First-principles data

[r²SCAN] orthorhombic Br1 O3 Te1 Y1 in Pnma: enthalpy of formation = -2.24 eV per atom
[r²SCAN + SOC] cubic Cu1 S8 V4 in F-43m: μ₀M_spin = 0.27 T
[r²SCAN] orthorhombic Co1 Np1 O8 Pb2 in Cmmm: average electron effective mass = 1.70 mₑ
[r²SCAN] Mg2In3TiS8 in R-3m: effective density of states in the valence band at 300 K = 5.4e+20 cm⁻³, energy offset ΔE to the next same-spin valence band = 1.32 eV, energy distance to the opposite-spin VBM = 1.30 eV
[r²SCAN] monoclinic C3 Er2 Mo2 in C2/m: enthalpy of formation = -0.46 eV per atom
[r²SCAN] monoclinic Cu2 In2 Sn1 in C2/c: second-order elastic constant C44 = 32.5 GPa, second-order elastic constant C55 = 40.5 GPa, second-order elastic constant C66 = 30.2 GPa, second-order elastic constant C15 = 14.5 GPa, second-order elastic constant C25 = 0.7 GPa, second-order elastic constant C35 = 10.0 GPa
[r²SCAN+rVV10 shifted to the HSE06 gap] Tl3YSc2Te6 in C2/m: calculated optical absorption onset relative to Eg = 1.10 eV, direct absorption edge (α = 10 μm⁻¹) = 2.31 eV, direct-transition absorption coefficient α(589 nm) = 2.1 per μm, ideal PCE at 0.5 μm absorber thickness (direct transitions only) = 8.1 %
[r²SCAN shifted to the HSE06 gap] tetragonal Ac1 O2 S1 Sc1 in P4mm: direct absorption edge (α = 1 μm⁻¹) = 4.94 eV, calculated optical absorption onset relative to Eg = 0.43 eV, direct absorption edge (α = 10 μm⁻¹) = 5.25 eV, direct-transition absorption coefficient α(589 nm) = 0.00 per μm, ideal PCE at 0.5 μm absorber thickness (direct transitions only) = 0.0 %
[r²SCAN] triclinic Np3 O12 Pa1 Rb2 in P1: total spin moment M_spin with spin–orbit coupling (SOC) = 1.86 μB per formula unit
[r²SCAN+rVV10] orthorhombic As1 Ba1 Cs1 in Pnma: enthalpy of formation = -1.02 eV per atom
[r²SCAN+rVV10] La6Sb2PSe3 in C2/m: enthalpy of formation = -1.96 eV per atom
[r²SCAN+rVV10] rhombohedral Ba1 In2 Sb2 in R-3m: magnitude of the In quadrupole coupling constant = 165 MHz, In NQR frequency ν_NQR (highest line) = 27.5 MHz, antimony electric field gradient (Vzz) = -13.7 ×10²¹ V/m², electric field gradient asymmetry η at the antimony nucleus = 0.00, magnitude of the Sb quadrupole coupling constant = 180 MHz, Sb NQR frequency ν_NQR (highest line) = 54.1 MHz